LDA+SOC run on MgB7 (Imma), Zn on the B site (site 1 of 5), 1 of 28 replaced finished: substitution energy = 3.66 eV
DFT (PBEsol) run on Sr3PtSn3 (P-1), Na substituting for Sr (15-fold site), 1 in 12 finished: substitution energy = 1.36 eV
r2SCAN+D3(BJ) run on Li2Ta2Se3S (P3m1), As_{Se} defect (site 3 of 3), 1 out of 12 finished: substitution energy = 1.19 eV
AM05 run on bismuth oxytelluride (I4/mmm), Ta_{Bi} defect, 1 out of 10 (remark: doubtful: it includes the strain energy of another functional's geometry) finished: substitution energy = -1.04 eV